Computed values

Compound & Symmetry & System & Functional & Density of states within about 0.2 eV of the Fermi level [states/eV per atom] & Spin polarisation near the Fermi level [%] & Largest spin moment on one atom [μB] \\
\hline
TiMn$_{2}$Te$_{6}$ & C2/m & +1.5% shear strain between [010] and [001] & r2SCAN+rVV10 & 0.503 & 42.88 & 3.398 \\